First-principles data

According to r2SCAN with half a core hole, an O atom (neighbours Ga at 1.85 Å (which has 4 O), Zn at 1.93 Å (4 O), Zn at 1.96 Å (4 O); 3.1 Å from the defect) at an O vacancy (charge 0; the missing O was bonded to 4 Zn; nearest metals Zn at 1.6 Å, Zn at 1.7 Å, Zn at 1.9 Å, Zn at 2.4 Å and Zn at 3.1 Å) in amorphous gallium-zinc oxide (1:5 Ga:Zn) (remark: such values missed their lab check; a learned potential made the glass) has an O K-edge XAS onset shift vs. the same atom in the defect-free structure of -0.27 eV and an O K-edge absorption centroid shift relative to the same atom without the defect of 0.24 eV. According to r2SCAN ΔSCF on r2SCAN+rVV10 geometries, a surface O atom (bonded to H and La, and to Al of the adsorbate; 0.2 Å above the adsorbate-free surface's top heavy atom) beside the adsorbed product of the step O-H* + O-AlMe2* → (O)2AlMe* + CH4 (earlier: AlMe3 monomer binds at O-H and loses Me as CH4) on hydroxylated (0001) surface of hexagonal La2O3 with 10.0 OH groups per nm² (coverage 0.83 per nm²) (remark: its lab check passed, but had no case like this; one of several forms of this termination; the surface is metastable, as it has a lower form; the substrate's O line converged slowly; the product may have lower forms; a little less sure, as it converged slowly) has an O 1s core-level shift with respect to the substrate line of 3.31 eV and a final-state contribution to the O 1s core-level shift relative to the substrate peak of 1.72 eV. At the RPBE-D3//r2SCAN+rVV10 level, GeCl4 adsorbed on the clean m-HfO2(-111) surface (coverage 0.76 per nm², intact) (remark: not checked against measurements; at best metastable, as a reacted form is lower in r2SCAN+rVV10) shows an electronic adsorption energy ΔE_ads, exothermic negative of -1.15 eV. According to r2SCAN+rVV10//rev-vdW-DF2, the dissociation of adsorbed Al(C2H5)3 into adsorbed Al(C2H5)2 and C2H5 on Al-terminated Al3Ta(110) with 7.2 preadsorbed Cl atoms per nm² (1.4 nm² cell) (remark: the same calculation in rev-vdW-DF2 missed its lab check on clean surfaces' barriers; the barrier may be far too high, as the path may not begin at the reactant's lowest pose; the surface itself rearranges; counts from the reactant's rearranged layer; the top may be too high, as its layer is in a higher form than the reactant's; may include a further rebuilding of the surface; any barrier to entering the layer is left out) has an apparent activation energy relative to the gas-phase reactant of -0.17 eV.